First-principles data

## MgTl₂MnF₆ [Fm3̄m], point defect Cl_F, 1 in every 18 substituted
SOGGA results
computed largest energy gap near the Fermi level: 1.950 eV
computed highest occupied to lowest unoccupied eigenvalue gap: 1.950 eV

## Ti₂MoAl [P4/mmm], neutral point defect Vac_Ti, vs. pure elements, 32 atoms/cell
MACE-MPA-0 (machine-learned potential) results
ΔEf: 3.06 eV

## Sr₂Pt₅Ag₅ [Pmmm], point defect Li_Ag (12-fold site), 1 in every 10 substituted
PBEsol results
energy of substitution: -0.61 eV

## NaBaHfNbO6 [F-43m], W substituting for Nb, 1 in 4
PBEsol results
computed largest energy gap near the Fermi level: 2.204 eV
computed highest occupied to lowest unoccupied eigenvalue gap: 0.000 eV

## ordered Hf₀.₅Ti₀.₅S₀.₅Se₁.₅, neutral point defect Vac_S in a sheet, vs. pure elements, 36 atoms/cell
PBEsol results
ΔEf: 2.14 eV

## ordered Hg₀.₂₅Zn₀.₇₅Te [R3m], point defect Bi_Te (site 4 of 4), 1 in every 16 substituted
HSE06 results
computed highest occupied to lowest unoccupied eigenvalue gap: 0.000 eV

## Na3Sr2CaSb2Bi [Amm2]
HSE06 results
computed largest energy gap near the Fermi level: 1.204 eV
computed highest occupied to lowest unoccupied eigenvalue gap: 1.204 eV

## BaAu₅ [P6/mmm], (101̄0) surface, 16.0 Å thick film
r2SCAN results
E_surf: 0.95 J m⁻²

## Sc₂In₂S [R3̄m]
r2SCAN results
heat of formation: -1.05 eV atom⁻¹

## Sc₂CuAgO₄ [P2/m]
MACE-MPA-0 (machine-learned potential) results
alloy formation enthalpy from the R3̄m parent compounds ScCuO₂ and ScAgO₂: 22.96 meV per atom

## Mg6Ir [Cmcm], neutral Ir vacancy, 42-atom cell
r2SCAN results
DOS within ~0.4 eV of EF: 0.409 states/eV per atom

## Sc₂Fe₃Ir [P6₃/mmc], point defect Mn_Fe, 1 in every 18 substituted
HSE06 results
remark: doubtful: the run may have ended in a false, metastable or unconverged electronic or spin state
DOS within ~0.4 eV of EF: 0.422 states/eV per atom
spin polarization near the Fermi level: -2.39 %
total magnetic moment per cell: 1.864 Bohr magnetons
highest spin moment of any atom: 4.293 Bohr magnetons

## VO₂ [Cmcm]
PBEsol results
total magnetic moment per atom: 0.33 μB/atom

## GaBiTe₂ [R3̄m], (101̄0) surface, 5.1 Å thick film
HSE06 results
computed energy gap: 0.32 eV

## Rh₃Sn [Pm3̄m], point defect Zn_Sn, 1 in every 8 substituted
HSE06 results
DOS within ~0.4 eV of EF: 0.570 states/eV per atom

## Mo₃S₃I [R3̄], point defect Br_I, 1 in every 4 substituted
HSE06 results
remark: doubtful: the cell isn't fully relaxed
DOS within ~0.4 eV of EF: 0.366 states/eV per atom